Computed values

Compound & Functional & Remark & Result \\
\hline
crystalline V3MoN4 on amorphous HfO2 with 2 O/nm² between them & r2SCAN with HSE06 band edges & a learned potential made the glass; doubtful & hole barrier 3.335 eV \\
LaGa2/AlN (0001) & r2SCAN with HSE06 band edges & this method failed its lab check & electron barrier 2.49 eV; hole barrier 3.12 eV \\
YNi/GaAs (001) & r²SCAN & - & interface energy -1.31 J/m² \\
amorphous Si0.6Ti0.4O1.22N0.52 deposited on GaN & dielectric-dependent PBE0 & a learned potential made the glass & calculated insulator gap 4.660 eV \\
Bi (0001)–YVO4 (110) (zircon type) interface & r2SCAN+rVV10 & this method failed a lab check: a work of adhesion's change between two substrates & work of separation 0.25 J/m²; work of adhesion (at most twice the metal's surface energy) 0.25 J/m²; contact angle 101 degrees \\
Mo(110) on Sn-ended Ti2SnC(0001) (211 MAX structure) & r2SCAN+rVV10 & - & work of separation 3.48 J/m²; work of adhesion (at most twice the metal's surface energy) 3.48 J/m²; contact angle 88 degrees; spacing 2.38 Å \\
YNi3/Si (111) & r²SCAN & - & interface energy -0.49 J/m² \\
P213 RuSi(110) on F-43m GaAs(110) & r2SCAN+rVV10 with HSE06 band edges & - & valence offset (film less substrate) 0.59 eV; conduction offset (film less substrate) -0.02 eV \\